Simulation summary

compound & method & remark & migration barrier of the pair of substitutional Pd and a vacancy on Rh sites (along [001]) [eV] & migration barrier of the pair of substitutional Pd and a vacancy on Rh sites (along [1-30]) [eV] \\
\hline
diffusion of Pd along the fcc Rh Σ5 (310)[001] symmetric tilt GB & PBEsol & the same calculation in r2SCAN missed its lab check & 1.22 & 1.23 \\